{"compound": "unsupported 6-cation-layer (010) slab cleaved from ferroelectric o-ZrO2 (Pca21)", "system": "bulk P along [001], 2 surface oxygen per face per 27 Å² cell replaced, each by 2 fluorine atoms", "method": "PBEsol on r²SCAN+rVV10 geometries", "remark": "not checked against measurements; it may have no barrier to the lower form; only metastable", "surface energy (mean of both faces, relative to the crystal and free HF and H2O at 0 K) [J/m2]": -0.94, "energy relative to the bulk monoclinic (P21/c) phase and free HF and H2O at 0 K [meV per cation]": -209.8, "energy change from the bare film (per O replaced by 2 F, taking up HF and giving off H2O, negative if favorable) [eV]": -2.216, "magnitude of the difference between its faces' vacuum levels [eV]": 1.68}
{"compound": "reaction CNH2* → NH2* + C* on N-terminated ε-TaN(10-11)", "method": "harmonic transition-state theory on r²SCAN+rVV10//rev-vdW-DF2", "remark": "the same calculation in rev-vdW-DF2 missed its lab check on barriers", "log10 of the forward rate constant in s⁻¹ (200 °C)": 1.6, "log10 of the forward rate constant in s⁻¹ (300 °C)": 3.7, "log10 of the forward rate constant in s⁻¹ (400 °C)": 5.1, "log10 of the backward rate constant in s⁻¹ (300 °C, per site at unit coverages)": -3.3}
{"compound": "low-density amorphous InGaZnO4 (5.24 g/cm³)", "system": "O vacancy (charge +1; the missing O was bonded to 1 In, 1 Ga and 1 Zn; nearest metals In at 2.3 Å, Zn at 2.6 Å, Zn at 2.8 Å, Ga at 2.9 Å and In at 3.1 Å)", "method": "r²SCAN", "remark": "not checked against measurements; a learned potential made the glass; it may ionize in a larger cell; this form is never the stable one in HSE06", "standard deviation of the whole ESR pattern from In, Ga and H hyperfine splittings [mT]": 542.1, "standard deviation of the whole ESR pattern from In, Ga and H hyperfine splittings (without the nucleus that adds most) [mT]": 25.2, "participation ratio of the spin (as a share of a cell of about 170 atoms)": 0.035}
{"compound": "solution-phase reaction SiF2(SiH3)2 + NH3 → SiF2(NH2)(SiH3) + SiH4 (solvent: water)", "system": "1 M undissociated species in pure water, implicit solvent only", "method": "r²SCAN-D4/SMD//B3LYP-D4", "remark": "checked against only a few measurements", "Gibbs energy of reaction at 25 °C [kJ/mol]": -85.7}
{"compound": "β-Ga2O3 (space group C2/m) doped with 3.2×10²¹ cm⁻³ Ti (8.33% substitution on the Ga sublattice)", "system": "ordered neutral dopants, site CN = 6 (O neighbors), undoped-host lattice (r2SCAN), w/o SOC", "method": "TASK on r²SCAN geometries", "remark": "not checked against measurements", "mean energy of the second-lowest minority-spin Ti d level in the conduction band (above the valence band edge) [eV]": 7.50, "bottom of the second-lowest minority-spin Ti d level in the conduction band (above the valence band edge) [eV]": 6.64, "top of the second-lowest minority-spin Ti d level in the conduction band (above the valence band edge) [eV]": 8.95, "filling of the second-lowest minority-spin Ti d level in the conduction band [%]": 0.0, "share on Ti of the second-lowest minority-spin Ti d level in the conduction band [%]": 56}
{"compound": "amorphous SiO2 with 4.1 OH per nm²", "system": "reaction O-H* + SiMe(NMe2)3 → O-SiMe(NMe2)2* + HNMe2 (SiMe(NMe2)3 = tris(dimethylamino)(methyl)silane), 1.45 nm² cell", "method": "HSE06-D3(BJ)//r²SCAN+rVV10", "remark": "r2SCAN+rVV10 missed its lab check on barriers; one patch of a glass that a learned potential made; the slab has a lower form", "activation barrier (from the adsorbed state) [eV]": 0.81, "transition-state energy (relative to the separated reactants) [eV]": -0.46, "largest barrier from a minimum on the path itself [eV]": 1.01}
{"compound": "Si(100)-(2×1), with one H on each dimer atom versus amorphous SiO2 with 4.1 OH per nm²", "system": "initial uptake of HfCl4 after the inhibitor acetic acid (100 Pa; a layer with a one-molecule gap in each cell wherever it stays), precursor at 10 Pa", "method": "transition-state theory on ωB97M-V//r²SCAN+rVV10 (no better than guessing on published processes)", "remark": "r2SCAN+rVV10 missed its lab check on sticking probabilities; first steps on ideal surfaces, not a film's selectivity; one patch of a glass that a learned potential made; the limits are for a further step that takes 1 s or no time; the slab has a lower form; this approach missed its lab check on selectivity; uptake on SiO2 may be too low", "lower limit of log10 of the uptake rate on H-terminated Si over that on SiO2 (150 °C)": -20.3, "lower limit of log10 of the uptake rate on H-terminated Si over that on SiO2 (250 °C)": -17.1, "upper limit of log10 of the uptake rate on H-terminated Si over that on SiO2 (150 °C)": -13.4, "upper limit of log10 of the uptake rate on H-terminated Si over that on SiO2 (250 °C)": -11.5}
{"compound": "(2×1)-reconstructed Si(100) surface with one Si–OH and one Si–H per dimer, all Si–OH on the same side of the row", "system": "Cl atom (bonded to Ta; one of 5 alike) of intact adsorbed TaCl5, at a coverage of 0.85/nm²", "method": "PBEsol ΔSCF on r²SCAN+rVV10 geometries", "remark": "not checked against measurements", "core-level Cl 2p3/2 binding-energy shift (relative to Cl bonded to Ta in gaseous TaCl5, 2.27 Å from its heavy neighbour) [eV]": -2.83}
{"compound": "2H-WSe2", "space_group": "P63/mmc", "system": "interstitial H next to interstitial H, 2H polytype, at the measured lattice, charge 0, Ci but nearly C2h symmetry, local vibrational mode: the highest of 5, mainly a stretch of H-H", "method": "RPBE", "harmonic wavenumber [cm-1]": 4075}
{"compound": "surface-bound CHCHCH on PtSi (011) in the b < a < c axis setting, Si-terminated", "method": "r²SCAN+rVV10//rev-vdW-DF2", "remark": "the same calculation in rev-vdW-DF2 missed its lab check", "formation energy (against CH4(g) and H2(g)) [eV]": 3.09}
{"compound": "hydroxylated MgO(111) at a bridging OH density of 13.1 nm⁻²", "system": "reaction OH* + MeSO3H → O3SMe* + H2O (surface group's replacement), 0.91 nm² slab cell", "method": "r²SCAN+rVV10", "zero-point correction to the reaction energy (from the separated reactants to the separated products) [eV]": -0.09}
{"compound": "non-crystalline Ta2O5 with 4.7 surface OH groups per square nanometer", "system": "pyridine adsorbed, surface cell area 1.27 nm², p = 10 Pa", "method": "transition-state theory on ωB97M-V//r²SCAN+rVV10", "remark": "not checked against measurements; one patch of a glass that a learned potential made; the slab has a lower form", "log10 of the equilibrium fractional coverage by the intact molecule, ignoring reactions (250 °C)": -0.1}
{"compound": "La-doped wurtzite Ga0.75Sc0.25N with La on 2.08% of cation sites", "system": "zero pressure, one Ga35Sc12LaN48 SQS", "method": "r²SCAN+rVV10", "effective coordination number of N": 3.9, "mean bond length of N [Å]": 1.983}
{"compound": "bixbyite In2O3", "space_group": "No. 206", "system": "V_O defect, ground-state structure at each charge state q", "method": "DD-r²SCAN", "remark": "the supercell may bias an open shell's anisotropy; not checked against measurements", "lowest principal value of the elastic dipole (positive if it expands the crystal) (charge +1, Fermi level at the valence band top) [eV]": 0.3, "middle principal value of the elastic dipole (positive if it expands the crystal) (charge +1, Fermi level at the valence band top) [eV]": 2.4, "highest principal value of the elastic dipole (positive if it expands the crystal) (charge +1, Fermi level at the valence band top) [eV]": 3.8}
{"compound": "SiHMe3 adsorbed on bare Mo(110)", "system": "adsorbed as the whole molecule, 0.89 per square nanometre", "method": "rev-vdW-DF2", "remark": "the same calculation in r2SCAN+rVV10 missed its lab check; at best metastable, as a reacted form is lower in r2SCAN+rVV10", "adsorption energy (negative if bound) [eV]": -0.42}
{"compound": "trigonal tungsten carbide (W2C)", "space_group": "No. 162", "system": "vacancy-mediated copper diffusion, W-site substitutional–vacancy pair, vacancy also on the W site", "method": "r²SCAN", "remark": "not checked against measurements", "solute-vacancy binding energy (positive if they attract) [eV]": 0.10}